Compound & Space group & System & Theory & Substitution energy [eV] \\
\hline
Al2PSb & Ima2 & Si substituting for P (site 2 of 2), 1 in 8 & PET-MAD-S 1.6 (machine-learned potential) & 1.77 \\